Calculated properties

Within PBE, ordered InGa0.5Al0.5S3 (space group P-6m2) (P = 1 GPa) is found to have a hole effective mass (harmonic mean over directions) of 0.816 m₀.
Within PBE, GeSi11 (space group C2) is found to have a hole effective mass (harmonic mean over directions) of 0.210 m₀.